{"formula": "Si(110), with one F on each top Si atom", "case": "etch step F2(g) → F (on the site's own Si and its neighbour Si) + F (on the site's own Si), with the surface's Si-Si parted (the first reaction of F2 near the Si-Si back bond of (*Si)(*SiF)SiF2; once the site has reacted with 1 F2), 1.25 nm² cell", "xc": "r²SCAN+rVV10", "change in surface-normal dipole per cell at the TS vs. the pre-reaction surface (outward positive) [e Å]": -0.04, "net charge on the reacting Si atom at the transition state from Hirshfeld population analysis [e]": 0.30, "outward dipole moment of the cell with the products adsorbed, relative to the unreacted surface [e Å]": -0.08}
{"formula": "N2H4* → NH2NH* + H* step on ruthenium(0001) carrying 1.3 preadsorbed 1,3-cyclohexadiene (chd) molecules per nm²", "case": "1.59 nm² cell, chd: 1,3-cyclohexadiene", "xc": "RPBE//rev-vdW-DF2", "remark": "the search may have missed a lower arrangement of the layer; any barrier to entering the layer is left out", "Ea,app (from the gas-phase reactant) [eV]": 0.43}
{"formula": "In-Ga-Zn oxide (amorphous, 3:2:1 metal atomic ratio)", "case": "O atom (bonded to 1 In, 1 Ga and 2 Zn; 3.36 Å from the defect) at an O vacancy (charge +2; the missing O was bonded to 1 In, 2 Ga and 1 Zn; nearest metals In at 2.3 Å, Zn at 2.4 Å, Ga at 2.6 Å, Ga at 2.7 Å and Ga at 3.1 Å)", "xc": "LAK on r²SCAN geometries", "remark": "such values missed their lab check; a learned potential made the glass", "¹⁷O quadrupolar coupling constant C_Q [MHz]": -2.49}
{"formula": "H3PO4(aq) cleavage of Si-O in Si(CH2CH2CF3)(OH)2-OSiH3, a model cluster for a low-k film or a monolayer of silane", "case": "3 additional explicit water molecules, 1 M etchant, associative mechanism", "xc": "r²SCAN-D4/SMD//B3LYP-D4", "remark": "this method missed its lab check; in ωB97M-V/SMD it lies below a neighboring minimum, so is no barrier from that side", "G(TS2) − G(separated reactants) for the Si–O bond-breaking step at 25 °C [kJ/mol]": 67.2}
{"formula": "α-cristobalite SiO2(101) surface with 4.9 single silanol groups per nm²", "case": "W atom (in CH3F4W; bonded to 4 F and C, and to O of the surface) of the adsorbed product of the step O-WF5* + AlMe3 → O-WMeF4* + AlMe2F (earlier: WF6 binds at O-H and loses F as HF), at a coverage of 0.61/nm²", "xc": "PBEsol ΔSCF on r²SCAN+rVV10 geometries", "remark": "its lab check passed, but had no case like this; its calibration, in a metal, may not carry over; the product may have lower forms; less sure, as electrons probably drifted into a level that the hole pulls down; functionals disagree widely; less sure for a transition metal in a compound", "BE(W 4f7/2) relative to E_vac of the surface prior to adsorption (single-line experimental calibration) [eV]": 42.52}
{"formula": "θ-Al2O3", "sg": "C2/m", "case": "C on O's site next to a vacancy of O, in the lowest form on its migration path", "xc": "DFT-PBEsol", "remark": "depends on the cell's size; not checked against measurements", "lowest eigenvalue of the elastic dipole tensor in charge state 0 (positive for lattice expansion) [eV]": -27.4, "intermediate eigenvalue of the elastic dipole tensor in charge state 0 (positive for lattice expansion) [eV]": 8.0, "elastic dipole tensor, max. principal value (q = 0, > 0 for expansion) [eV]": 19.6}
{"formula": "amorphous oxide of In and Zn in the atomic ratio 5:1", "case": "O atom (bonded to 3 In; 3.69 Å from the defect) at interstitial H (charge -1; as a hydroxyl; nearest metals In at 2.6 Å, In at 2.8 Å, In at 2.8 Å, In at 2.8 Å and In at 2.8 Å)", "xc": "LAK on r²SCAN geometries", "remark": "such values missed their lab check; a learned potential made the glass; it may ionize in a larger cell; metals trap two of the electrons, and in HSE06 such forms are almost never as stable as charge +1; includes a lasting rearrangement of the glass; the sign means little, as η is near 1", "¹⁷O quadrupolar coupling constant C_Q [MHz]": 3.70}
{"formula": "clean (111) surface of copper", "case": "one impact of a neutral 35 eV Ar atom, impact along the surface normal, target point offset 0.1 Å from the center of the largest top-layer opening, initial lateral distances 1.36 and 1.47 Å to top Cu atoms, substrate temperature 0 K, depths referenced to the highest host atom, positive inward", "xc": "r²SCAN molecular dynamics", "remark": "one trajectory, not a mean", "kinetic energy of the projectile at t = 27.8 fs [eV]": 12.83, "kinetic energy of the projectile at t = 41.2 fs [eV]": 3.70, "kinetic energy of the projectile at t = 113.6 fs [eV]": 1.18, "kinetic energy of the projectile at t = 158.6 fs [eV]": 2.14, "kinetic energy of the projectile at t = 197.5 fs [eV]": 2.42, "kinetic energy of the projectile at t = 235.5 fs [eV]": 2.43}
{"formula": "BPSG (Si28B6P4O75 model, Si:B:P = 14:3:2)", "case": "reaction Si-O + CH3OH → Si-OCH3 + H-O of one molecule with one Si-O bond, single typical site: bond length 1.61 Å, Si under attack with 4 O neighbors, departing O with 2 Si neighbors and a bond angle of 137°", "xc": "rev-vdW-DF2 on r²SCAN+rVV10 geometries", "remark": "the same calculation in r2SCAN+rVV10 missed its lab check on reaction energies; the glass is a bond-switching model", "reaction energy relative to the gas-phase molecule and the pristine glass (negative = exothermic) [eV]": 0.56}
{"formula": "Co", "sg": "Fm-3m", "case": "(3 -1 1) facet, unreconstructed (100) vicinal", "xc": "RPBE on rescaled PBEsol geometries", "remark": "not checked against measurements", "E_vac − EF [eV]": 4.24}
{"formula": "interstitial H near the Ge(001)/SiO2 interface", "case": "4.2 Å within the Ge at interface 2, 2 Ge bonding partners in the +1 state and 1 Ge in the -1 state, EF = VBM(Ge), H2 molecule as reference", "xc": "hybrid DFT (HSE06)", "remark": "one site in one model; not checked against measurements", "E_form(q = 0) [eV]": 1.44}
{"formula": "F-43m GaSb containing 2.7×10²⁰ cm⁻³ of Zn_Ga defects (1.56% of Ga sites)", "case": "ordered neutral dopants, r2SCAN+rVV10 lattice parameters of the pristine host, spin-orbit coupling neglected", "xc": "TASK on r²SCAN geometries", "remark": "not checked against measurements", "EF depth below EV (undoped host in the RBA, same hole density p) [eV]": 0.175, "Fermi-level DOS of the undoped crystal in the rigid-band approximation (RBA) at the same hole density p [per eV per cm³]": 2.5e+21}
{"formula": "fluorinated monoclinic HfO2(-111) surface (18.3 F/nm²)", "case": "surface Hf atom (bonded to 3 O and 4 F, and to C of the adsorbate; 2.2 Å below the adsorbate-free surface's top heavy atom) beside intact adsorbed InMe3, at a coverage of 0.76/nm²", "xc": "HSE06 ΔSCF on r²SCAN+rVV10 geometries", "remark": "its lab check passed, but had no case like this; the surface is metastable, as it has a lower form; partly dissociated, with a bond stretched by over 18%; at best metastable, as a reacted form is lower; a bond of the surface opens; less sure for a transition metal in a compound", "ΔBE(Hf 4f7/2) vs. the substrate peak [eV]": 0.45}
{"formula": "zinc blende GaAs", "case": "O–H defect pair (O_As–H_i), overall spin moment 1 μB when the defect charge is +1, 0 μB when it is 0, metastable arrangement when it is 0", "xc": "DFT (r2SCAN)", "remark": "one charge is never the lowest (negative U); it has rearranged away from the named sites; such energies were too low in their lab check", "vertical transition energy for radiative electron capture, initial charge state +1 [eV]": 0.14, "optical ionization energy (vertical) for hole detrapping from charge +1 [eV]": 0.81}
{"formula": "the reaction Ni(CO)4* → Ni(CO)3* + CO* on Ni-terminated δ-Ni2Si(100) (axes b < a < c) precovered with 2.9 N(CH3)2 per nm²", "case": "1.05 nm² cell", "xc": "r²SCAN+rVV10//rev-vdW-DF2", "remark": "the same calculation in rev-vdW-DF2 missed its lab check on clean surfaces' barriers; may include the slab's own magnetism; the layer rearranges into a higher form than its reference, and a lower one may exist; an adsorbed state may be short-lived; it may split as it lands; the saddle is mainly another motion than the bond's breaking", "barrier height from the adsorbed reactant to the transition state [eV]": 0.02}
{"formula": "intermediate in the aqueous cleavage of the Si-O bond of Si(CH3)2(OH)-OSiH3 (a cluster model of a low-k organosilicate) by OH⁻ with N(CH3)4⁺", "case": "3 further explicit waters, etchant at 1 mol/L, its parts already together, associative path; at this point: adduct", "xc": "B3LYP-D4/C-PCM", "Si–O(leaving group) distance [Å]": 1.918}
{"formula": "hafnium zirconium oxide (HfZrO4)", "sg": "Pc", "case": "C–F defect pair (CO–FO), polar orthorhombic phase, Hf and Zr in alternate (001) planes, charge -2, spin 1/2, on the O site with 1 Hf and 2 Zr at a mean 2.11 Å and the O site with 2 Hf and 2 Zr at a mean 2.19 Å, about C1 symmetry, nucleus: Hf with 7 O at 2.05 to 2.26 Å, 3.23 Å from the atom with the most spin", "xc": "hybrid DFT (HSE06)", "remark": "hardly checked against measurements for such a metal; the isotropic part lacks core polarization", "¹⁷⁷Hf principal hyperfine coupling constant (smallest in magnitude) [MHz]": -2.77, "¹⁷⁷Hf principal hyperfine coupling constant (middle by magnitude) [MHz]": -10.4, "principal component of A(¹⁷⁷Hf) with the largest absolute value [MHz]": -12.2}
{"formula": "bare monoclinic WO3(001)", "case": "reaction H2O → OH* + H* (dissociative adsorption), lateral cell area of 1.08 nm²", "xc": "r²SCAN+rVV10", "Bader charge of the reacting W atom at the transition state [e]": 3.16, "Bader charge of the reacting H atom at the transition state [e]": 0.64}
{"formula": "SiH4* → SiH3* + H* on Co/Si-terminated CoSi(100) with 0.6 iPr-dad per nm²", "case": "1.56 nm² cell, iPr-dad: 1,4-diisopropyl-1,4-diazabutadiene", "xc": "r²SCAN+rVV10//rev-vdW-DF2", "remark": "not checked against measurements; the energy of spin polarization is rev-vdW-DF2's; an adsorbed state may be short-lived; the slab's lower magnetic state isn't used", "reaction energy at infinite separation of the adsorbed species [eV]": -0.67}
{"formula": "wurtzite GaN", "case": "Al–N defect pair (Al_Ga–N_i), charge +2, C1 symmetry, local vibrational mode: the 4th highest of 8, in a phonon gap", "xc": "DFT (r2SCAN)", "remark": "its lab check passed, but had no case like this", "isotopic shift in harmonic frequency on replacing the defect's ¹⁴N with ¹⁵N [cm^-1]": -1.6, "harmonic wavenumber shift on replacing a nearby ¹⁴N with ¹⁵N [cm^-1]": -5.2}
{"formula": "reaction Si2Cl6* → SiCl2SiCl3* + Cl* on Si-terminated PtSi(011) (axes b < a < c) precovered with 3.8 CH3 per nm²", "case": "lateral cell area: 1.58 nm²", "xc": "harmonic transition-state theory on r²SCAN+rVV10//rev-vdW-DF2", "remark": "the same calculation in rev-vdW-DF2 missed its lab check on clean surfaces' barriers; DFT didn't follow the whole path; may be too fast, as any rise to the separated fragments isn't counted", "lg(k_fwd/s⁻¹) at 200 °C": 7.1, "lg(k_fwd/s⁻¹) at 300 °C": 7.9, "lg(k_fwd/s⁻¹) at 400 °C": 8.5, "log10 of the probability of reaction per impinging gas molecule at 300 °C, provided the layer does not block it": -3.8}
{"formula": "amorphous In-Ga-Zn oxide (In:Ga:Zn = 5:1:6)", "case": "O atom (bonded to 3 In and 1 Zn at 2.04 to 2.31 Å), defect-free, quenched sample 6", "xc": "LAK on r²SCAN geometries", "remark": "such values missed their lab check; a learned potential made the glass", "¹⁷O quadrupolar coupling constant C_Q [MHz]": 2.63}
{"formula": "the reaction AlH(acac)* → AlH* + acac* on Al-terminated NiAl(100)", "case": "acac: acetylacetonate", "xc": "optB88-vdW//rev-vdW-DF2", "remark": "the same calculation in rev-vdW-DF2 missed its lab check", "barrier height from the adsorbed reactant to the transition state [eV]": 0.85}
{"formula": "am-Ga2O3", "case": "O atom (bonded to 3 Ga at 1.82 to 1.95 Å), quenched sample no. 7, free of defects", "xc": "r²SCAN with semicore states", "remark": "such values missed their lab check; a learned potential made the glass", "¹⁷O quadrupolar coupling constant C_Q [MHz]": 6.29}